As measured, CuInSe2 (chalcopyrite, I-42d) has a density of 5.77 g/cm³. GGA-PBEsol predicts that CuInSe₂ (copper indium selenide) (P4̄m2) has a unit-cell edge length a of 4.103 Å, a c-axis lattice parameter of 5.737 Å, a density ρ of 5.782 g/cm³ and a mean NN distance of 2.453 Å.
GGA-PBE predicts that GeSi2N4 (P21/m) (-0.8% biaxial strain in the (001) plane) has a unit-cell edge length a of 7.751 Å, a unit-cell parameter b of 2.970 Å, a c-axis lattice parameter of 7.871 Å, a density ρ of 3.885 g/cm³, a mean NN distance of 1.759 Å and a smallest first-neighbour distance of germanium of 1.834 Å.